{"compound": "double perovskite barium nickel tungstate", "method": "DFT-PBEsol", "bulk modulus [GPa]": 148}
{"compound": "intermetallic ScCu2Ni2In", "space_group": "P-4m2", "method": "PET-OMat-S (machine-learned potential)", "bulk modulus [GPa]": 121}
{"compound": "intermetallic Ti4FeRh", "space_group": "P4/mmm", "method": "SevenNet-0 (machine-learned potential)", "bulk modulus [GPa]": 162}
{"compound": "ordered LaRh2Ga0.5Al1.5", "space_group": "P-4m2", "method": "PET-OMat-S (machine-learned potential)", "bulk modulus [GPa]": 109}